Calculated properties

[HSE] C vacancy near the interface of nitrided SiO2 on the polar faces of 4H-SiC, 0.8 Å into the 4H-SiC from interface 2, the C face, (000-1), of 4H-SiC against nitrided SiO2, at a site bonded to 1 O + 3 Si (remark: one site in one model; shallow levels aren't counted; the defect moves or rebonds away from this site): most stable defect charge state at the valence-band edge of 4H-SiC = 2 e, defect charge state with the Fermi level at the conduction band edge of 4H-SiC = 0.00 e